## Hg₂MoO₃(SeO₃) (Pbcm)
r2SCAN results
mean Bader effective charge Q_B of Hg: 0.69 e
mean Bader effective charge Q_B of Mo: 2.80 e
mean Bader effective charge Q_B of Se: 2.09 e
mean Bader effective charge Q_B of O: -1.04 e

## Ni5Pt6Al (C2/m)
r2SCAN results
mean Bader effective charge Q_B of Ni: 0.40 e
mean Bader effective charge Q_B of Pt: -0.70 e
mean Bader effective charge Q_B of Al: 2.20 e

## BaSn₂VF₈ (P1̄)
r²SCAN+U results
mean Bader effective charge Q_B of Ba: 1.75 e
mean Bader effective charge Q_B of Sn: 1.57 e
mean Bader effective charge Q_B of V: 1.63 e
mean Bader effective charge Q_B of F: -0.81 e

## CeVO4 (I41/amd)
r²SCAN+U results
mean Bader effective charge Q_B of Ce: 2.27 e
mean Bader effective charge Q_B of V: 2.27 e
mean Bader effective charge Q_B of O: -1.13 e

## Li₄ZrS₄ (C2/m)
r2SCAN results
mean Bader effective charge Q_B of Li: 0.89 e
mean Bader effective charge Q_B of Zr: 2.22 e
mean Bader effective charge Q_B of S: -1.45 e

## Ti₆GaSn₂ (P6̄2m)
r2SCAN results
mean Bader effective charge Q_B of Ti: 0.98 e
mean Bader effective charge Q_B of Ga: -2.20 e
mean Bader effective charge Q_B of Sn: -1.84 e

## 9R-barium metasilicate
r2SCAN results
mean Bader effective charge Q_B of Ba: 1.61 e
mean Bader effective charge Q_B of Si: 3.28 e
mean Bader effective charge Q_B of O: -1.63 e

## AgBiCu2F8 (I422)
r²SCAN+U results
mean Bader effective charge Q_B of Ag: 0.83 e
mean Bader effective charge Q_B of Bi: 2.31 e
mean Bader effective charge Q_B of Cu: 1.41 e
mean Bader effective charge Q_B of F: -0.75 e

## Pt₂Cu₃Zn (Cmmm)
r2SCAN results
mean Bader effective charge Q_B of Pt: -0.62 e
mean Bader effective charge Q_B of Cu: 0.25 e
mean Bader effective charge Q_B of Zn: 0.51 e

## Sr₃Au₄Sn₄ (Immm)
r2SCAN results
mean Bader effective charge Q_B of Sr: 1.45 e
mean Bader effective charge Q_B of Au: -1.08 e
mean Bader effective charge Q_B of Sn: -0.01 e

## UAsTe (P4/nmm)
r²SCAN+rVV10 results
mean Bader effective charge Q_B of U: 1.65 e
mean Bader effective charge Q_B of As: -0.68 e
mean Bader effective charge Q_B of Te: -0.97 e

## Y₃Zn₂ (P4/mmm)
r2SCAN results
mean Bader effective charge Q_B of Y: 1.09 e
mean Bader effective charge Q_B of Zn: -1.55 e

## Ba₃LaY₂Cu₆O₁₄ (Fmm2)
r2SCAN results
mean Bader effective charge Q_B of Ba: 1.55 e
mean Bader effective charge Q_B of La: 2.15 e
mean Bader effective charge Q_B of Y: 2.23 e
mean Bader effective charge Q_B of Cu: 1.08 e
mean Bader effective charge Q_B of O: -1.26 e

## CaMg₉Au₃ (C2/m)
r2SCAN results
mean Bader effective charge Q_B of Ca: 1.33 e
mean Bader effective charge Q_B of Mg: 1.12 e
mean Bader effective charge Q_B of Au: -3.81 e

## Re₃Pd (P6₃/mmc)
r2SCAN results
mean Bader effective charge Q_B of Re: 0.19 e
mean Bader effective charge Q_B of Pd: -0.58 e

## Ti2FeRu4RhB2 (P2/m)
r2SCAN results
mean Bader effective charge Q_B of Ti: 1.55 e
mean Bader effective charge Q_B of Fe: 0.47 e
mean Bader effective charge Q_B of Ru: -0.59 e
mean Bader effective charge Q_B of Rh: -0.70 e
mean Bader effective charge Q_B of B: -0.25 e